Calculated properties

When Al4LiSb4I (space group #31) is calculated with r2SCAN+rVV10, the crystal density is 4.07 g/cm3 and the cohesive energy is 3.33 eV/atom. When LiTlCuInS4 (space group I-4) is calculated with r2SCAN, the crystal density is 4.79 g/cm3, the signed distance to the hull of all other phases (positive above) is 17 meV atom⁻¹ and the cohesive energy is 3.42 eV/atom. When Ta12Sb3Se2 (space group #65) is calculated with r2SCAN, the crystal density is 12.62 g/cm3, the signed distance to the hull of all other phases (positive above) is 157 meV atom⁻¹, the cohesive energy is 6.51 eV/atom and the Fermi-level density of states is 0.78 per eV per atom. When CuNdGe (space group #109) is calculated with r2SCAN, the crystal density is 7.43 g/cm3, the signed distance to the hull of all other phases (positive above) is 39 meV atom⁻¹ and the Fermi-level density of states is 0.61 per eV per atom. We ran r2SCAN on Al3YC3 (space group #160) and found that its crystal density is 3.90 g/cm3, its signed distance to the hull of all other phases (positive above) is 36 meV atom⁻¹ and its cohesive energy is 5.79 eV/atom. In experiments on AgI (P63mc), the density is 5.68 g/cm³ (iodyrite). In experiments on AgI (phase not stated), the cohesive energy is 453.23 kJ/mol, or 2.3487 eV per atom (298 K). When beta-AgI is calculated with r2SCAN+rVV10, the crystal density is 5.63 g/cm3, the signed distance to the hull of all other phases (positive above) is 22 meV atom⁻¹ and the cohesive energy is 2.56 eV/atom. When SnBa2GeO6 (space group #225) is calculated with r2SCAN, the crystal density is 7.20 g/cm3, the signed distance to the hull of all other phases (positive above) is 84 meV atom⁻¹ and the cohesive energy is 5.22 eV/atom. When Pd2Mg3Te (space group #139) is calculated with r2SCAN, the crystal density is 5.44 g/cm3, the signed distance to the hull of all other phases (positive above) is 151 meV atom⁻¹, the cohesive energy is 3.28 eV/atom and the Fermi-level density of states is 0.47 per eV per atom.